crystal; symmetry; case; functional; remark; result
TiW2; Cmme; -; LDA; -; near-Fermi-level density of states (DOS, window half-width ≈ 0.2 eV) 1.110 states/eV per atom
CaPd2PAs; I4mm; -; HSE06; -; near-Fermi-level density of states (DOS, window half-width ≈ 0.2 eV) 0.309 states/eV per atom
InAl2NAs2; Cm; in the InAl2NSb2 lattice; r2SCAN+SOC; -; near-Fermi-level density of states (DOS, window half-width ≈ 0.2 eV) 0.291 states/eV per atom
Rb2Mg2SbBi; P4mm; -; optPBE-vdW; -; m_h* (harmonic average over directions) 0.469 m₀
In4NSb3; Amm2; -; r2SCAN; -; average volume per atom 29.4 A^3/atom
Li2CdI4; I-42m; -; PET-OMat-S (machine-learned potential); -; frequency of the lowest Γ-point optical mode (negative values denote imaginary frequencies) 37.86 cm⁻¹
perovskite Ti3AlC; -; +2.25% [110] uniaxial strain, lateral dimensions fixed; HSE06; -; frequency of the lowest Γ-point optical mode (negative values denote imaginary frequencies) 205.3 cm⁻¹
MgSc2HfO6; R3; -; HSE06; -; calculated band gap 6.41 eV
LaHBrI; P63mc; -; PET-MAD-S 1.6+D3(BJ) (machine-learned potential); -; average volume per atom 27.6 A^3/atom
Si7C; Amm2; -; r2SCAN; -; average volume per atom 17.4 A^3/atom
Ag2CuSiTe4; I-42m; +2% uniaxial deformation along [001]; r2SCAN; -; frequency of the lowest Γ-point optical mode (negative values denote imaginary frequencies) 47.12 cm⁻¹
MgIn3O; Pm-3m; on the lattice of MgY3O; N12; -; near-Fermi-level density of states (DOS, window half-width ≈ 0.2 eV) 0.441 states/eV per atom
ZrIr2In; P4/mmm; -; HSE06; -; formation energy -0.73 eV per atom
TiTa2NbC2; Pm; -; r2SCAN; -; formation energy -0.71 eV per atom
Li2MgHgAs2; P-4m2; -; PBEsol; -; formation energy -0.53 eV per atom
Sr4CaS5; I4/mmm; -; mBEEF; -; formation energy -2.41 eV per atom
LaCu2B2C; I4/mmm; -; r2SCAN; -; "mass per unit volume 6.600 g/cm^3; average distance from each atom to its closest neighbor 1.919 Å; length of lattice vector a 3.739 Å; c 10.79 Å; average distance from the Cu site to its 4 nearest neighbors 2.240 Å"
CaPbSSe; R3m; -; PBEsol; -; m_e* 0.22 m₀
Sr3PbS4; P4/mmm; -; PBEsol; -; m_e* 0.21 m₀
HfZrNiS4; Cm; -; r2SCAN; -; frequency of the lowest Γ-point optical mode (negative values denote imaginary frequencies) 94.68 cm⁻¹
BaSr2As2; P-3m1; -; PBEsol+D3; -; formation energy -1.22 eV per atom
LaCoC2; Amm2; -; HSE06; doubtful: it includes the strain energy of another functional's geometry; formation energy -0.19 eV per atom
ZnCd3Zr4Bi4; I4mm; -; PBEsol; without LO-TO splitting; ω_max(Γ) 218 cm⁻¹
CdInGaTe2S2; P1; in the ZnInGaTe2S2 lattice; PBEsol; doubtful; static ε_r 12.5